Calculated properties

With r2SCAN+rVV10, we obtain for one Kr atom in Si<sub>3</sub>N<sub>4</sub> in non-crystalline form (at one cell's bottleneck, in a ring of 7 Si and 7 N atoms, centred 1.59 Å from the nearest atom of the undisturbed glass, closest contact Kr to N 2.48 Å, at the transition state) (remark: a learned potential made the glass; bonds of the glass change) a Bader charge of Kr of -0.02 e, a largest displacement of an atom of the glass of 1.96 Å, a strain energy of the glass of 7.06 eV and a strain energy that stays once the gas is removed of 3.66 eV.